Calculated properties

Crystal; Theory; Remark; Result
individual aluminum atom adsorbed on the (111) surface of copper under an equibiaxial compressive strain of 3%; transition-state theory on r2SCAN+rVV10; "not checked against measurements; only a scale, as the barrier is under 3 kT"; "adatom hop rate per path along the easy diffusion direction at 25 °C 4.8e+11 s⁻¹; adatom hop rate per path along the easy diffusion direction at 100 °C 6.7e+11 s⁻¹; adatom hop rate per path along the easy diffusion direction at 250 °C 9.8e+11 s⁻¹; adatom hop rate per path along the easy diffusion direction at 400 °C 1.2e+12 s⁻¹"
single Cr atom adsorbed on Al(111); transition-state theory on PBEsol with r2SCAN+rVV10's prefactor; "the same calculation in r2SCAN+rVV10 missed its lab check on barriers; only a scale, as the barrier is under 3 kT"; "adatom hop rate per path along the easy diffusion direction at 25 °C 9.7e+11 s⁻¹; adatom hop rate per path along the easy diffusion direction at 100 °C 1.1e+12 s⁻¹; adatom hop rate per path along the easy diffusion direction at 250 °C 1.4e+12 s⁻¹; adatom hop rate per path along the easy diffusion direction at 400 °C 1.5e+12 s⁻¹"
a single Ag adatom on Hf(0001); transition-state theory on r2SCAN+rVV10 with PBEsol's prefactor; "this method missed its lab check on barriers; the slab's magnetism may be an artefact; only a scale, as the barrier is under 3 kT"; "adatom hop rate per path along the easy diffusion direction at 250 °C 1.2e+11 s⁻¹; adatom hop rate per path along the easy diffusion direction at 400 °C 2e+11 s⁻¹"
single Cr atom adsorbed on Si(111) with a monolayer of F (one atop each top-layer Si atom); transition-state theory on PBEsol with r2SCAN+rVV10's prefactor; "the same calculation in r2SCAN+rVV10 missed its lab check on barriers; an idealized termination"; "adatom hop rate per path along the easy diffusion direction at 25 °C 7.2e+10 s⁻¹; adatom hop rate per path along the easy diffusion direction at 100 °C 1.6e+11 s⁻¹"
lone Ni adatom on a coherently strained 2 ML Ni overlayer on Ru(0001); transition-state theory on RPBE; "not checked against measurements; it's partly embedded in the top layer; the added element's arrangement is assumed; the prefactor is assumed, and may be tenfold off"; "adatom hop rate per path along the easy diffusion direction at 25 °C 6.4e+06 s⁻¹; adatom hop rate per path along the easy diffusion direction at 100 °C 1.3e+08 s⁻¹; adatom hop rate per path along the easy diffusion direction at 250 °C 4.2e+09 s⁻¹; adatom hop rate per path along the easy diffusion direction at 400 °C 3.1e+10 s⁻¹"
a single Fe adatom on Ir(100); transition-state theory on RPBE with r2SCAN+rVV10's prefactor; the same calculation in r2SCAN+rVV10 missed its lab check on barriers; "adatom hop rate per path along the easy diffusion direction at 25 °C 0.0011 s⁻¹; adatom hop rate per path along the easy diffusion direction at 100 °C 1.5 s⁻¹; adatom hop rate per path along the easy diffusion direction at 250 °C 5500 s⁻¹; adatom hop rate per path along the easy diffusion direction at 400 °C 530000 s⁻¹"
single Sb atom adsorbed on Re(0001); transition-state theory on RPBE with r2SCAN+rVV10's prefactor; "the same calculation in r2SCAN+rVV10 missed its lab check on barriers; only a scale, as the barrier is under 3 kT"; "adatom hop rate per path along the easy diffusion direction at 250 °C 1e+11 s⁻¹; adatom hop rate per path along the easy diffusion direction at 400 °C 1.8e+11 s⁻¹"
individual manganese atom adsorbed on the (111) surface of rhodium under an equibiaxial compressive strain of 3%; transition-state theory on r2SCAN+rVV10 with PBEsol's prefactor; "not checked against measurements; the slab's magnetism may be an artefact"; adatom hop rate per path along the easy diffusion direction at 25 °C 5e+10 s⁻¹